Compound, Space group, System, Method, Remark, Result
alpha-quartz SiO2, "P3_221, #154", "complex of Si-site C and an O vacancy, charge +2, atom: C with 3 O at 1.27 to 1.29 Å, part of the defect", r²SCAN ΔSCF, "such values missed their lab check; an unsure alignment; less sure, as charge may have moved towards the hole", core-level C 1s binding-energy shift (relative to C on Si's site at charge 0) 1.69 eV
pristine monoclinic HfO2(-111), -, "C atom (in C2H3O2; bonded to 3 H and C) of reacted acetic acid (split into C2H3O2 (on Hf) and H (on O)), coverage 0.76 per nm²", PBEsol ΔSCF on r²SCAN+rVV10 geometries, not checked against measurements; other products may be lower, core-level C 1s binding-energy shift (relative to C bonded to 3 H and C in gaseous AcOH) -1.08 eV
"Al2O3(0001) (α phase, clean surface)", -, "C atom (in C3H5O2; bonded to 2 H and 2 C) of reacted EtCOOH (split into C3H5O2 (on Al) and H (on O)), coverage 0.73 per nm²", HSE06 ΔSCF on r²SCAN+rVV10 geometries, not checked against measurements; other products may be lower, core-level C 1s binding-energy shift (relative to C bonded to 2 H and 2 C in gaseous EtCOOH) -0.84 eV
"Ru(0001), with a quarter layer of O in hcp hollows (2×2)", -, "C atom (bonded to H, 2 C and Ru; one of 9 alike) of intact adsorbed RuCp2, coverage 0.99 per nm²", RPBE ΔSCF on r²SCAN+rVV10 geometries, "not checked against measurements; the hole is probably overscreened in this small cell; a charge-transfer final state, so the main line may lie higher", "core-level C 1s binding-energy shift (relative to C bonded to H, 2 C and Ru in gaseous RuCp2, after adding the adsorbate-free surface's work function) -0.10 eV"
clean Mo(110), -, "C atom (in C5H4; bonded to 2 C, and to 2 Mo of the surface) of the adsorbed product of the step C5H5* → C5H4* + H* (earlier: Cp is adsorbed alone), coverage 0.89 per nm²", r²SCAN ΔSCF on r²SCAN+rVV10 geometries, not checked against measurements; the product may have lower forms, "core-level C 1s binding-energy shift (relative to C bonded to H and 2 C in gaseous CpH, 1.35 and 1.46 Å from its heavy neighbours, after adding the adsorbate-free surface's work function) -1.81 eV; initial-state part of the C 1s shift (relative to C bonded to H and 2 C in gaseous CpH, 1.35 and 1.46 Å from its heavy neighbours, after adding the adsorbate-free surface's work function) 1.64 eV; final-state (screening) part of the C 1s shift (relative to C bonded to H and 2 C in gaseous CpH, 1.35 and 1.46 Å from its heavy neighbours, after adding the adsorbate-free surface's work function) -3.45 eV"
"OH/H-terminated Si(100)-(2×1) (one of each per dimer, all OH on the same side of the dimer row)", -, "C atom (in C5H9N2, which has no bond to the surface; bonded to 3 H and N; C-N 1.45 Å) of reacted 1,3-dimethylimidazol-2-ylidene (turned into C5H9N2 (with H from the slab, with no bond to the surface)), coverage 0.85 per nm²", PBEsol ΔSCF on r²SCAN+rVV10 geometries, not checked against measurements; other products may be lower, core-level C 1s binding-energy shift (relative to C bonded to 3 H and N in gaseous IMe) 0.38 eV